PBEsol ΔSCF on r2SCAN+rVV10 geometries predicts that a C atom (in a molecule with no bond to the surface; bonded to 3 H and C) of intact adsorbed Si(nPr)Cl3 on a-SiO2 with OH coverage of 4.1 nm⁻² (coverage 0.69 × 10¹⁴ cm⁻²) (remark: not checked against measurements; one small patch, and a learned potential made the glass; the surface is metastable, as it has a lower form) has a core-level C 1s binding-energy shift (relative to C bonded to 3 H and C in gaseous Si(nPr)Cl3) of -1.36 eV.
ωB97X-D3(BJ) gives gaseous MgH(OH)⁻ (doublet, anion of: hydrido(hydroxo)magnesium) a harmonic frequency 1 of 6 (lowest to highest) of 333 cm^-1, a harmonic frequency 2 of 6 (lowest to highest) of 376 cm^-1, a harmonic frequency 3 of 6 (lowest to highest) of 496 cm^-1, a harmonic frequency 4 of 6 (lowest to highest) of 609 cm^-1, a harmonic frequency 5 of 6 (lowest to highest) of 1360 cm^-1 and a harmonic frequency 6 of 6 (lowest to highest) of 3937 cm^-1.
optB88-vdW//rev-vdW-DF2 gives decomposition of adsorbed RuCl2(CO)2 to adsorbed RuCl2(CO) and adsorbed CO on Ru(0001) with 9.8 preadsorbed O atoms per nm² (1.02 nm² surface supercell) (remark: this method puts whole depositions too far uphill; the layer rearranges into a higher form than its reference, and a lower one may exist) an energy of reaction with all species adsorbed separately of -0.19 eV.
r2SCAN ΔSCF predicts that P replacing O in monoclinic hafnia (charge -1, on the O site with 3 Hf at 2.04 to 2.14 Å, atom: Hf with 6 O at 2.05 to 2.35 Å and 1 P at 2.38 Å, 2.4 Å from the defect) (remark: such values missed their lab check, which had only other elements; the frozen core may make Hf's shifts 10 to 20% too large) has a Hf 4f binding energy shift with respect to the pristine bulk of -0.96 eV, an initial-state term of ΔEB(Hf 4f) (defective minus perfect crystal) of -0.59 eV and a core-hole screening component of the hafnium 4f XPS chemical shift vs. the defect-free crystal of -0.37 eV.
LAK on r2SCAN geometries predicts that an In atom (with a share of the trapped electrons; neighbours O at 2.14, 2.25, 2.26, 2.29 and 2.46 Å; nearest metal Zn at 2.69 Å; 1.94 Å from the defect) at an O vacancy (charge 0; the missing O was bonded to 1 In and 3 Zn; nearest metals Zn at 1.6 Å, Zn at 1.8 Å, In at 1.9 Å, Zn at 2.5 Å and Ga at 3.3 Å) in amorphous InGaZnO4 (remark: such values missed their lab check, which had only other elements; a learned potential made the glass) has a ¹¹⁵In quadrupolar coupling constant C_Q of -231 MHz and an asymmetry parameter of the nuclear quadrupole interaction of 0.59.
r2SCAN+rVV10 predicts that the reaction Mo(C6H6)2 → C12H11Mo* + H* (by C-H scission) on clean W(110) surface (1.13 nm² surface unit cell) (remark: this method missed its lab check on barriers; a structure isn't fully relaxed; crowded by its periodic images) has an apparent barrier (transition state vs. separated reactants) of -3.85 eV.
optB88-vdW//rev-vdW-DF2 predicts that a CuAl(3 1 0) slab (C2/m, no. 12) (outer planes as cut: Cu/Cu/Al/Cu at depths of 0.0/0.3/0.5/0.8 Å, axes: 12.1 × 4.1 × 6.9 Å) (remark: not checked against measurements) has a work function of 4.69 eV.
HSE06 on r2SCAN geometries predicts that an In atom (bonded to 5 O at 2.08 to 2.13 Å) in amorphous phase of In-Ga-Zn-O with 5:1:3 cation stoichiometry (defect-free, melt-quenched sample 4) (remark: such values missed their lab check, which had only other elements; a learned potential made the glass) has a ¹¹⁵In quadrupolar coupling constant C_Q of 185 MHz.
r2SCAN + dilute-defect thermodynamics predicts that a Ni antisite on the Al site in Al3Ni (Pnma, no. 62) (8-fold site with point symmetry 1) (remark: not checked against measurements) has an effective formation energy at 300 °C in the stoichiometric crystal of 1.12 eV, an effective formation energy at 300 °C with 0.2 at.% excess Al of 2.61 eV and an effective formation energy at 300 °C with 0.2 at.% excess Ni of 0.00 eV.
r²SCAN gives interstitial O in β-silicon nitride (P63/m, no. 176) (N↑ − N↓ equivalent to 1 μB at q = -1 and 0 μB at q = -2) (remark: one charge is never the lowest (negative U); the carrier changes its orbital on the way; one vibration describes it poorly; from an extrapolated curve; such barriers missed their lab check, and real ones can be far lower) a ΔEb for e⁻ capture (Marcus), initial charge state -1 of 0.13 eV, a classical hole-capture energy barrier from the crossing of the configuration-coordinate curves, initial charge -2 of 0.05 eV and an activation barrier for capture of a hole at charge -2, Marcus model of 0.01 eV.
DLPNO-CCSD(T)/CBS//B3LYP-D4 plus ωB97M-V/SMD solvation predicts that the aqueous cleavage of the Si-C bond of Si(OH)3-CH=CH2 (a cluster model of a low-k film, as made or after a plasma) by water (3 further explicit waters, in pure water, direct path with no adduct) (remark: this method missed its lab check; the change with temperature is unreliable; a lower path may exist) has a base-10 logarithm of the per-bond Eyring rate (s⁻¹) in neat water at 80 °C of -15.0 and a base-10 logarithm of the per-bond Eyring rate (s⁻¹) in neat water at 160 °C of -11.5.
transition-state theory on optB88-vdW//r2SCAN+rVV10 gives bis(ethylbenzene)molybdenum adsorbed on a full inhibitor layer of pyridine (bound by pyridine → C5H4N* + ½ H2; 4.5 per nm²) on bare TiN(100) surface (1.78 nm² supercell, gas pressure 10 Pa) (remark: not checked against measurements; a structure isn't fully relaxed; its electronic state is in doubt; with estimated vibrations) a log10(equilibrium coverage) of the molecularly adsorbed species at 250 °C, as a fraction of sites and with reactions neglected of -7.0.
HSE06 on r2SCAN geometries gives a Zn atom (bonded to 4 O; 2.62 Å from the defect) at an O vacancy (charge +2; the missing O was bonded to 1 In, 1 Ga and 2 Zn; nearest metals Zn at 2.4 Å, In at 2.4 Å, Zn at 2.6 Å, Ga at 2.8 Å and Ga at 3.6 Å) in amorphous phase of In-Ga-Zn-O with 1:1:2 cation stoichiometry (remark: such values missed their lab check; a learned potential made the glass; includes a lasting rearrangement of the glass) a ⁶⁷Zn quadrupolar coupling constant C_Q of -30.4 MHz.
r2SCAN+rVV10 gives a surface Si atom (bonded to 4 Ni and Si, and to N of the adsorbate; 0.2 Å above the adsorbate-free surface's top heavy atom) beside intact adsorbed SiMe3(NMe2) on pristine NiSi(010) in the Pnma setting with b as the smallest lattice parameter (coverage 0.89 × 10¹⁴ cm⁻²) (remark: the thin slab distorts; the surface is metastable, as it has a lower form) a minimum bond distance r_min(Si–Ni) of 2.26 Å, a max. Si-Ni bond distance of 2.42 Å, a r(Si-Si) of 2.50 Å and a silicon–nitrogen bond distance to the adsorbate of 2.02 Å.
ωB97M-V//ωB97X-D3(BJ) gives the gas-phase dissociative electron attachment e⁻ + InH(OMe) → In(OMe) + H⁻ (remark: not checked against measurements) a thermochemical reaction threshold ΔE(0 K) of 0.13 eV.
r2SCAN+rVV10 gives an M-phase (P21/c) Hf0.5Zr0.5O2 (001) film with 6 layers of metal ions and vacuum on both sides (2 NH3 adsorbed on each side of the slab per 27 Å² cell, alternating Hf and Zr cation planes) (remark: not checked against measurements; sensitive to the arrangement of H) an effective co-ordination number of cation layer 1, counting inwards from the face whose vacuum level is higher of 6.6, an effective co-ordination number of cation layer 2, counting inwards from the face whose vacuum level is higher of 6.7, an effective co-ordination number of cation layer 3, counting inwards from the face whose vacuum level is higher of 6.7, an effective co-ordination number of cation layer 4, counting inwards from the face whose vacuum level is higher of 6.7, an effective co-ordination number of cation layer 5, counting inwards from the face whose vacuum level is higher of 6.7 and an effective co-ordination number of cation layer 6, counting inwards from the face whose vacuum level is higher of 6.6.
r2SCAN+rVV10 gives butanethiol adsorbed on La2O3(0001) (hexagonal, hydroxylated, 10.0 OH/nm²) (1.20 nm² surface unit cell) (remark: includes a rearrangement of the surface; the slab has a lower form; the surface has many forms, and lower ones may exist) a dipole moment change per cell upon adsorption (positive end outward = positive) of -0.20 e Å, a shift in the adsorption energy due to zero-point vibrations of 0.02 eV and a molar entropy of adsorption (harmonic) at 250 °C and 1 bar of -181 J/(mol K).
r²SCAN predicts that Ge replacing Si in cobalt monosilicide (P213, no. 198) (remark: not checked against measurements) has a formation energy relative to the most stable Ge site in the extreme Co-rich limit, where a native defect has zero formation energy of 0.00 eV, a formation energy relative to the most stable Ge site in the extreme Si-rich limit, where a native defect has zero formation energy of 0.00 eV and a relative formation energy of Ge (most stable site = 0) at chemical potentials midway between the two limits of 0.00 eV.
ωB97M-V//ωB97X-D3(BJ) gives gaseous As(vinyl) (name: vinylarsenic) (remark: the singlet is spin-contaminated, so the true gap is probably about twice this) a triplet-to-singlet electronic energy change of 0.30 eV.
rev-vdW-DF2 predicts that the band of the torsion of OH2 bonded to Zr (3 modes per cell) on hydroxylated monoclinic ZrO2(-111), with 2.3 terminal OH, 2.3 bridging OH and 2.3 H2O per nm² (1.3 nm² cell) (remark: such values missed their lab check in r2SCAN+rVV10) has a harmonic vibrational frequency (intensity-weighted average) of 515 cm^-1.
binary-encounter-Bethe (BEB) theory on Hartree-Fock orbitals with an ωB97M-V threshold gives gaseous SiMe2(NC4H8) (name: dimethyl(pyrrolidino)silicon) (remark: not checked against measurements) a Maxwellian-averaged ionization rate coefficient at an electron temperature of 2 eV of 1.2e-15 m³/s, a Maxwellian-averaged ionization rate coefficient at an electron temperature of 3 eV of 6e-15 m³/s, a Maxwellian-averaged ionization rate coefficient at an electron temperature of 5 eV of 3.1e-14 m³/s and a Maxwellian-averaged ionization rate coefficient at an electron temperature of 10 eV of 1.5e-13 m³/s.
r²SCAN predicts that defect complex of an oxygen vacancy and an added fluorine atom near the a-Al2O3/a-SiO2 heterointerface (distance from interface 1 into the amorphous Al2O3: 1.2 Å) (remark: one site in one model; shallow levels aren't counted) has a q for E_VBM ≤ EF ≤ E_CBM in a-Al2O3 of 1 e.
r²SCAN predicts that C-substituted ZrO2 with the tetragonal P42/nmc structure and an C cation fraction of 6.25% (fully relaxed, single Zr30C2O64 SQS) (remark: the same calculation in r2SCAN+rVV10 missed its lab check; the tetragonal cell is distorted, and is tetragonal only on average) has a mean static k value at fixed strain of 30.1, a smallest principal component of the clamped static dielectric tensor of 23.2, an intermediate principal static dielectric constant at constant strain of 32.0 and a largest principal low-frequency dielectric constant, clamped (fixed strain) of 35.2.
r2SCAN-D4//ωB97X-D3(BJ) gives the loss of F⁻ from CrF4 on gas-phase electron attachment to leave neutral CrF3 (remark: not checked against measurements) a thermochemical reaction threshold ΔE(0 K) of 1.07 eV.
r2SCAN+rVV10 gives polar orthorhombic (Pca21) Hf0.5Zr0.5O2 with Al on 6.25% of the cation sites and Ta on 6.25% of the cation sites ((001) film at -2% biaxial strain, one quasi-random Hf14Zr14Al2Ta2O64 cell) a CN_eff(Al) of 5.2, a mean bond distance of Al to its bonded neighbours of 1.916 Å, a CN_eff(Hf) of 6.7, a mean bond distance of Hf to its bonded neighbours of 2.112 Å, a CN_eff(Zr) of 6.7 and a mean bond distance of Zr to its bonded neighbours of 2.127 Å.
HSE06 on r2SCAN+rVV10 geometries gives magnesium and tantalum co-doped zinc blende AlN, 4.17 at.% Mg and 2.08 at.% Ta on the cation sublattice (fully relaxed, single Al45Mg2TaN48 SQS) (remark: this method missed its lab check) a theoretical band gap (counting any defect levels) of 3.28 eV.
LAK on r2SCAN geometries gives an O atom (bonded to 1 Ga and 3 Zn; 3.28 Å from the defect) at interstitial H (charge -1; as a hydroxyl; nearest metals Ga at 2.3 Å, Zn at 2.4 Å, Zn at 2.7 Å, Zn at 2.8 Å and In at 3.0 Å) in amorphous phase of In-Ga-Zn-O with 1:3:6 cation stoichiometry (remark: such values missed their lab check; a learned potential made the glass; metals trap two of the electrons, and in HSE06 such forms are almost never as stable as charge +1) a ¹⁷O quadrupole coupling C_Q (eQV_zz/h) of -1.42 MHz.
B3LYP-D4/C-PCM predicts that the second reaction intermediate of Si-Ge bond breaking in the wet etching of SiGe by aqueous OH⁻ (cluster model Si(OH)3-GeH3) (3 further explicit waters, etchant at 1 mol/L, associative path; at this point: with the bond broken and a new group on the center) has a r(Si–Ge_leaving) of 4.217 Å.
B2GP-PLYP-D3(BJ)//ωB97X-D3(BJ) predicts that the gas-phase dissociative ionization e⁻ + AlH(NMe3) → AlH⁺ + NMe3 + 2 e⁻ (remark: not checked against measurements) has a thermochemical reaction threshold ΔE(0 K) of 8.83 eV.
r2SCAN+rVV10 predicts that the polar Pca2₁ phase of ZrO2 with 6.25 cat.% Er and compensating vacancies on 1.56% of O sites (biaxially strained (-2%) (111) film, one Zr30Er2O63 special quasi-random supercell, monodomain state, direction 1 the long axis and direction 3 the polar axis, with P measured from fluorite) (remark: not checked against measurements) has an effective piezoelectric coefficient d33,f of a clamped film along the film normal of -3.78 pm/V.
ωB97X-D3(BJ) gives the gas-phase formation of TiHF3 and Al(CH3)2F from TiF4 and AlH(CH3)2 via ligand exchange an interatomic distance R(Ti-H) of the newly created bond in the first product of 1.67 Å, a Mayer bond order of the new Ti-H bond in the first product of 0.97, a first product's Hirshfeld charge on titanium of 0.75 e, an Al-F bond length in the second product (bond formed by the reaction) of 1.67 Å, a Mayer bond index for the Al-F bond formed in the second product of 1.06 and a partial atomic charge of aluminum in the second product (Hirshfeld method) of 0.65 e.
RPBE-D3//r2SCAN+rVV10 gives CF adsorbed on amorphous Al2O3 with 7.2 OH per nm² (coverage 0.90 per nm², reacted: split into C (on O) and F (on Al), 1 C-F bond opened) (remark: not checked against measurements; one small patch, and a learned potential made the glass; the surface is metastable, as it has a lower form; other products may be lower) a ΔE_ads, reactive, from the gas phase (exothermic < 0) of -2.26 eV.